{"compound": "glassy Zr0.72Ta0.21Lu0.07O2.07", "method": "r2SCAN+rVV10", "remark": "a learned potential made the glass", "average Z*(Lu) [e]": 3.97, "average Z*(O) [e]": -2.53, "average Z*(Ta) [e]": 5.74, "average Z*(Zr) [e]": 5.19}
{"compound": "glassy hafnium lanthanum aluminum oxynitride (La/(Hf+La+Al) = 0.34, Al/(Hf+La+Al) = 0.16, N/(N+O) = 0.21)", "method": "r2SCAN+rVV10", "remark": "a learned potential made the glass", "average Z*(Al) [e]": 2.77, "average Z*(Hf) [e]": 4.59, "average Z*(La) [e]": 4.23, "average Z*(N) [e]": -3.00, "average Z*(O) [e]": -2.53}
{"compound": "glassy hafnium silicon aluminum oxynitride (Si/(Hf+Si+Al) = 0.19, Al/(Hf+Si+Al) = 0.07, N/(N+O) = 0.48)", "method": "r2SCAN+rVV10", "remark": "a learned potential made the glass", "average Z*(Al) [e]": 2.87, "average Z*(Hf) [e]": 4.76, "average Z*(N) [e]": -3.02, "average Z*(O) [e]": -2.53, "average Z*(Si) [e]": 3.44}
{"compound": "glassy Si0.54Li0.3Al0.16O1.47", "method": "r2SCAN+rVV10", "remark": "a learned potential made the glass", "average Z*(Al) [e]": 2.66, "average Z*(Li) [e]": 1.05, "average Z*(O) [e]": -1.65, "average Z*(Si) [e]": 3.11}
{"compound": "amorphous Zn60Ga40 oxide", "method": "r2SCAN+rVV10", "remark": "a learned potential made the glass", "average Z*(Ga) [e]": 2.82, "average Z*(O) [e]": -1.99, "average Z*(Zn) [e]": 2.10}
{"compound": "glassy Hf0.7Sr0.19Zr0.11O1.81", "method": "r2SCAN+rVV10", "remark": "a learned potential made the glass", "average Z*(Hf) [e]": 4.85, "average Z*(O) [e]": -2.45, "average Z*(Sr) [e]": 2.60, "average Z*(Zr) [e]": 4.97}
{"compound": "glassy Y0.79Al0.16La0.05O1.5", "method": "r2SCAN+rVV10", "remark": "a learned potential made the glass", "average Z*(Al) [e]": 2.65, "average Z*(La) [e]": 4.02, "average Z*(O) [e]": -2.35, "average Z*(Y) [e]": 3.67}
{"compound": "glassy Zn0.49In0.35Ga0.16Ox", "method": "r2SCAN+rVV10", "remark": "a learned potential made the glass", "average Z*(Ga) [e]": 2.91, "average Z*(In) [e]": 3.18, "average Z*(O) [e]": -2.09, "average Z*(Zn) [e]": 2.13}
{"compound": "glassy Ge0.25Sb0.05Te0.53S0.17", "method": "r2SCAN+rVV10", "remark": "a learned potential made the glass", "average Z*(Ge) [e]": 2.31, "average Z*(S) [e]": -2.07, "average Z*(Sb) [e]": 2.78, "average Z*(Te) [e]": -0.68}
{"compound": "amorphous Sn39In24Ga21Zn16 oxide", "method": "r2SCAN+rVV10", "remark": "a learned potential made the glass", "average Z*(Ga) [e]": 3.00, "average Z*(In) [e]": 3.33, "average Z*(O) [e]": -2.07, "average Z*(Sn) [e]": 3.98, "average Z*(Zn) [e]": 2.19}
{"compound": "glassy In0.56Al0.24Zn0.2O1.4", "method": "r2SCAN+rVV10", "remark": "a learned potential made the glass", "average Z*(Al) [e]": 2.82, "average Z*(In) [e]": 3.22, "average Z*(O) [e]": -2.07, "average Z*(Zn) [e]": 2.13}
{"compound": "glassy Al0.74B0.26O1.5", "method": "r2SCAN+rVV10", "remark": "a learned potential made the glass", "average Z*(Al) [e]": 2.79, "average Z*(B) [e]": 2.24, "average Z*(O) [e]": -1.76}
{"compound": "glassy Zn0.58Ge0.22In0.14Sn0.06O1.35", "method": "r2SCAN+rVV10", "remark": "a learned potential made the glass", "average Z*(Ge) [e]": 3.39, "average Z*(In) [e]": 3.22, "average Z*(O) [e]": -1.98, "average Z*(Sn) [e]": 3.89, "average Z*(Zn) [e]": 2.15}
{"compound": "glassy Ta0.55Hf0.45O2.27", "method": "r2SCAN+rVV10", "remark": "a learned potential made the glass", "average Z*(Hf) [e]": 5.21, "average Z*(O) [e]": -2.46, "average Z*(Ta) [e]": 5.90}
{"compound": "glassy Ti0.6Bi0.4O1.8", "method": "r2SCAN+rVV10", "remark": "a learned potential made the glass", "average Z*(Bi) [e]": 4.55, "average Z*(O) [e]": -2.72, "average Z*(Ti) [e]": 5.12}
{"compound": "glassy Ta0.5Ti0.24La0.15Nb0.11O2.23", "method": "r2SCAN+rVV10", "remark": "a learned potential made the glass", "average Z*(La) [e]": 4.53, "average Z*(Nb) [e]": 6.17, "average Z*(O) [e]": -2.50, "average Z*(Ta) [e]": 6.15, "average Z*(Ti) [e]": 4.87}